Calculated properties

At the HSE06 level, BaCa2MnPHF4 [P4/nmm] shows a computed least direct gap of 1.61 eV.